Calculated properties

Calculations on the complex formed by a F-on-N substitution and a Cd-on-Ga substitution in gallium nitride (charge 0, spin 1/2, about C1 symmetry, nucleus: Ga with 4 N at 1.93 to 1.96 Å, 3.12 Å from the atom with the most spin) with PBEsol on HSE06 geometries (remark: this charge is never the stable one; the isotropic part lacks core polarization) yield a gallium-69 contact hyperfine constant of 92.1 MHz and a ⁶⁹Ga anisotropic hyperfine parameter b (A∥ = a + 2b) of 3.10 MHz.

With PBEsol on HSE06 geometries, we obtain for a S-on-O substitution in beta-gallium oxide (charge +3, spin 1/2, on the O site with 3 Ga at a mean 1.91 Å, about C1 symmetry, nucleus: Ga with 5 O at 1.89 to 2.03 Å and 1 S at 2.51 Å, 2.51 Å from the atom with the most spin) (remark: this charge is never the stable one; the isotropic part lacks core polarization) a gallium-69 contact hyperfine constant of -21.1 MHz and a ⁶⁹Ga anisotropic hyperfine parameter b (A∥ = a + 2b) of 4.00 MHz.

Calculations on As on Ga's site in zinc-blende GaP [F-43m] (charge -1, spin 1/2, about C3v symmetry, nucleus: Ga with 4 P at 2.35 to 2.36 Å, 6.97 Å from the atom with the most spin, mean of 3 alike) with PBEsol on HSE06 geometries (remark: a mean over unlike nuclei or directions; the isotropic part lacks core polarization) yield a gallium-69 contact hyperfine constant of 39.2 MHz and a ⁶⁹Ga anisotropic hyperfine parameter b (A∥ = a + 2b) of 1.22 MHz.

Calculations on the complex formed by a Si-on-Ga substitution and an O-on-As substitution in gallium arsenide (charge +1, spin 1/2, about C1 symmetry, nucleus: Ga with 3 As at 2.45 to 2.48 Å, with the most spin) with HSE (remark: this charge is never the stable one; the isotropic part lacks core polarization) yield a gallium-69 contact hyperfine constant of 1725 MHz and a ⁶⁹Ga anisotropic hyperfine parameter b (A∥ = a + 2b) of 75.9 MHz.